Calculated properties

r²SCAN+U+rVV10 run on Br₃MoO (space group P4₂nm, #102) (remark: the magnetic order is undecided) finished: net spin moment = 0.20 μB per atom
diffusion Monte Carlo on cohesion (with LDA's fixed nodes) run on BeMoO4 (space group I-4) finished: DMC cohesive energy = 5.61 eV atom⁻¹
r²SCAN+rVV10 run on AcS₃Sb (space group I4/mcm, #140) finished: formation energy from the elements = -1.28 eV atom⁻¹
r2SCAN run on CrMoN₄Y (space group P1̄, #2) finished: D_calc = 5.05 g cm⁻³, E_compound − E_competing phases = 137 meV/atom, energy of cohesion = 5.53 eV atom⁻¹
r2SCAN run on CaMoO₅Sr (space group P2₁/c, #14) finished: calculated minimum direct energy gap = 3.05 eV
r²SCAN+rVV10 run on PtSnS2 (space group Cmcm) finished: average volume per atom = 21.4 A^3/atom
r²SCAN+DMFT on the frontier bands at 600 K, paramagnetic run on O₆Ru₂Sr (space group P3̄1m, #162), bands: r2scan, kelvin: 600 finished: paramagnetic-state persistent on-site moment (one Cartesian component) from dynamical mean-field theory on the frontier bands = 2.9 μB
r²SCAN+rVV10 run on AgSbTe₃ (space group P6₃/mmc, #194) finished: formation energy from the elements = 0.12 eV atom⁻¹
r2SCAN run on CoMnNi₂Si₂ (space group P3̄m1, #164) finished: net spin moment = 0.00 μB per atom
r2SCAN run on NbMnSi (space group P-62m) finished: G-modulus = 109 GPa, Young's modulus (Y) = 266 GPa
r²SCAN+U run on sillenite Bi₂₅FeO₄₀ (space group P23, #195) finished: net magnetisation per magnetic atom with non-collinear spins allowed = 0.00 μB
r²SCAN+U+rVV10 run on FePdSbO5 (space group P21) finished: calculated E_gap = 0.13 eV
r²SCAN+rVV10 run on HgMn₃Te₄ (space group P4̄m2, #115) finished: net spin moment = 0.00 μB per atom
HSE06 with spin-orbit coupling where it matters, at 300 K run on cubic Ca₂Si, carriers: holes finished: hole density-of-states effective mass (HSE06) = 23.95 m0
r2SCAN run on O₅RhTiY (space group C2/c, #15) finished: net spin moment = 0.00 μB per atom
r2SCAN run on NbO₃Sc (space group Pmmn, #59) finished: formation energy from the elements = -3.23 eV atom⁻¹
r²SCAN+rVV10 run on CO₅Zn₃ (space group P2₁, #4) finished: formation energy from the elements = -1.59 eV atom⁻¹
HSE06+D3 run on SeV (space group P6₃/mmc, #194) finished: formation energy from the elements = -1.39 eV atom⁻¹
r2SCAN run on (100) δ-NV surface finished: surface energy = 1.19 J/m²
r²SCAN+U run on Fe2MoO5 (space group P21/m) finished: calculated E_gap = 1.28 eV
r2SCAN run on Co₃MoN₄ (space group I4̄2m, #121) finished: average volume per atom = 10.9 A^3/atom
r²SCAN+U run on Li₂V₂P₆O₁₈·14H₂O (space group P1, #1) finished: D_calc = 2.18 g cm⁻³, E_compound − E_competing phases = 29 meV/atom
AFQMC on cohesion (against r²SCAN) run on Be₂N₂OSi (space group Cmc2₁, #36) finished: AFQMC correction to E_coh = -0.04 eV atom⁻¹
r2SCAN run on Fe₉Ga₂Mg (space group P3̄m1, #164) finished: B_0 = 154 GPa
r2SCAN run on Br₆CCs₇N (space group R3, #146) finished: average volume per atom = 37.6 A^3/atom
r2SCAN run on Fe₃Ni₈ (space group C2/m, #12) finished: G-modulus = 96 GPa, Young's modulus (Y) = 249 GPa
r2SCAN run on CaO₅SiTc (space group C2/c, #15) finished: D_calc = 4.31 g cm⁻³, E_compound − E_competing phases = 1 meV/atom, energy of cohesion = 6.07 eV atom⁻¹
r2SCAN run on ordered FeSn₀.₅Ge₀.₅ (space group P3̄m1, #164) (remark: the magnetic order is undecided) finished: net spin moment = 0.83 μB per atom
r²SCAN+rVV10 run on CdH₂O₄Pb (space group P2₁/c, #14) finished: average volume per atom = 10.7 A^3/atom
r²SCAN+U, by a search for non-collinear orders run on KFe2OF5 (space group P4/mmm) finished: net moment μ_net with unconstrained spin directions = 0.00 μB per formula unit
r2SCAN run on Pd₈Si (space group Pbcm, #57) finished: calculated E_gap = 0.00 eV
r2SCAN run on Sc3Ge2 (space group P63mc) finished: D_calc = 4.64 g cm⁻³, E_compound − E_competing phases = 35 meV/atom, energy of cohesion = 4.86 eV atom⁻¹, DOS(E_F) = 0.58 per eV per atom